Simulation summary

We ran HSEsol on tetragonal InGaTe$_{2}$ [I4/mcm, no. 140] (pressure: 4 GPa, input structure: I4/mcm) (remark: doubtful: it includes the strain energy of another functional's geometry) and found that its ΔH relative to I222 is -45.87 meV atom⁻¹.